| Compound | Symmetry | Theory | Remark | Highest phonon wavenumber at q = 0 (without LO–TO splitting) [cm-1] |
|---|---|---|---|---|
| Hf2N2Se | P-3m1 | LDA | without LO-TO splitting | 616 |
| B19 RhMo | - | HSE | without LO-TO splitting | 226 |